crystal & symmetry & system & theory & remark & result \\
\hline
amorphous In-Ga oxide (In:Ga = 3:1) & - & O atom (bonded to 2 In and 1 Ga; 3.72 Å from the defect) at interstitial H (charge +1; as a hydroxyl; nearest metals Ga at 2.4 Å, In at 2.6 Å, In at 2.7 Å, In at 2.8 Å and In at 3.1 Å) & HSE06 on r2SCAN geometries & such values missed their lab check; a learned potential made the glass & nuclear quadrupole coupling constant C_Q of ¹⁷O 5.12 MHz \\
SiO2(101) (α-cristobalite, 4.9 single silanols/nm²) & - & band of the antisymmetric Al-C stretch of CH3 bonded to two Al (mixed with the symmetric Al-C stretch of CH3 bonded to Al; one mode per cell) at the reacting site after the step O-SiMe3* + Al2Me6 → O-Al2Me5* + SiMe4 (earlier: SiMe3(NMe2) binds at O-H and loses NMe2 as HNMe2), A_cell = 1.6 nm² & r2SCAN+rVV10 & not checked against measurements; the product may have lower forms & infrared intensity per cell for polarization perpendicular to the surface 2.2 km/mol \\
reaction Rh(CH2CHCH2)* → Rh* + CH2CHCH2* on Si-terminated MnP-type RhSi(011) (axes b < a < c) precovered with 15.2 Si per nm² & - & lateral cell area: 1.58 nm² & r2SCAN+rVV10//rev-vdW-DF2 & the same calculation in rev-vdW-DF2 missed its lab check on clean surfaces' barriers; the saddle has no imaginary mode on a rigid slab; the surface itself rearranges; the clean surface's value is doubtful & coverage-induced shift of the transition-state energy from its clean-surface value, both relative to the gas phase -1.17 eV \\
initially clean RuAl(110) after adsorption of 8.0 N atoms per nm² & - & A = 1.00 nm² per surface cell & r2SCAN+rVV10 & a rebuilt layer, which a real surface needn't reach; r2SCAN+rVV10's magnetism here may be an artefact & average Bader charge on added N atoms coordinated to 3 Al -2.41 e; mean length of the N-Al bonds formed by added N with Al coordination number 3 1.805 Å \\
amorphous In-Ga-Zn-O (In:Ga:Zn = 1:3:6) & - & Zn atom (neighbours O at 1.92, 2.09 and 2.15 Å; H at 1.62 Å; nearest metal Ga at 2.85 Å; 1.62 Å from the defect) at an O vacancy holding one H (charge -1; as H on metal; the missing O was bonded to 3 In and 1 Zn; nearest metals In at 2.1 Å, Zn at 2.3 Å, In at 2.4 Å, In at 2.4 Å and In at 3.1 Å) & DFT (r2SCAN) & such values missed their lab check; a learned potential made the glass; it may ionize in a larger cell; metals trap two of the electrons, and in HSE06 such forms are almost never as stable as charge +1 & C_Q (e²qQ/h) of ⁶⁷Zn 43.5 MHz; electric field gradient asymmetry parameter 0.72 \\
the gas-phase abstraction Al(C2H5)3 + CF3 → Al(CH3CH)(C2H5)2 + CHF3 & - & - & PBE0-D3(BJ)//ωB97X-D3(BJ) & the same calculation in ωB97M-V missed its lab check on activation energies & activation enthalpy at 298 K relative to the separated reactants on the doublet surface 7.7 kJ/mol \\
Sr/Ta co-substituted rutile TiO2 (1 Sr and 2 Ta per 16 f.u., each replacing one Ti) & - & most stable arrangement identified, P1 cell fully relaxed at 0 GPa & r2SCAN+rVV10 & not checked against measurements; the rutile cell can't hold a distortion that may lower it & average length of the bonds to strontium 2.315 Å; shortest Sr–ligand distance 2.269 Å; Sr effective coordination number 6; max. Sr displacement from ideal site 0.28 Å; average length of the bonds to titanium 1.950 Å; shortest Ti–ligand distance 1.813 Å \\
CH3CH2I* → CH2CH2I* + H* on Ir(111) already carrying 4.8 × 10¹⁴ I adatoms/cm² & - & lateral cell area: 1.03 nm² & harmonic transition-state theory on rev-vdW-DF2 & this method missed its lab check on clean surfaces' barriers; the layer rearranges into a higher form than its reference, and a lower one may exist & log10 of the rate constant of the forward reaction in s⁻¹ at 200 °C 3.2; log10 of the rate constant of the forward reaction in s⁻¹ at 300 °C 4.7; log10 of the rate constant of the forward reaction in s⁻¹ at 400 °C 5.8; log10 of the reverse reaction rate per site in s⁻¹ at unit coverages and 300 °C 5.3; log10 of the reactive sticking coefficient at 300 °C, neglecting site blocking by the layer -7.2 \\
dissociation of adsorbed CH3CH2CH3 into CH3CHCH3* and H* on Al-terminated Ni2Al3(10-11) & - & - & optB88-vdW//rev-vdW-DF2 & not checked against measurements & surface reaction energy ΔE, each adsorbate in its own cell -0.46 eV \\
boron nitride & F-43m, cubic & Si substituting for B, net magnetization 0 μB (q = +1), 1 μB (q = 0) & DD-r2SCAN & one charge is never the lowest (negative U) & generalized coordinate change ΔQ, charge states +1/0 0.95 amu^½ Å; maximum atomic displacement between charge states +1 and 0 0.13 Å \\
Li atom dissolved interstitially in amorphous HfSiO4 & - & EF − E_VBM = Eg/2 & r2SCAN+rVV10 on r2SCAN geometries & not checked against measurements; a learned potential made the glass & energetically favored charge state 1 e \\
indium zinc oxide (amorphous, 1 In per 5 Zn) & - & hydroxyl's O at interstitial H (charge -1; with two electrons trapped on metals) & LAK ΔSCF on r2SCAN geometries & a learned potential made the glass; without the cell's charged background, about 0.2 eV higher per unit of positive charge; most sites may ionize in a larger cell; some sites include a lasting rearrangement of the glass; most sites are probably less stable than at charge +1 & O 1s BE shift vs. the defect-free film's O mean (average of 24 sites) 1.23 eV; O 1s core-level binding energy shift relative to the O average in the defect-free film (minimum over 24 sites) 0.23 eV; O 1s chemical shift with respect to the average O 1s binding energy in the defect-free film, highest of 24 sites 2.06 eV; average O 1s BE shift for the 8 sites with 1 In and 2 Zn nearest neighbors (vs. the O mean in the defect-free film) 1.38 eV; average O 1s binding energy shift of the 3 O atoms coordinated by 2 Zn, with respect to the O average in the defect-free film 0.77 eV; average O 1s binding energy shift of the 11 O atoms coordinated by 3 Zn, with respect to the O average in the defect-free film 1.31 eV \\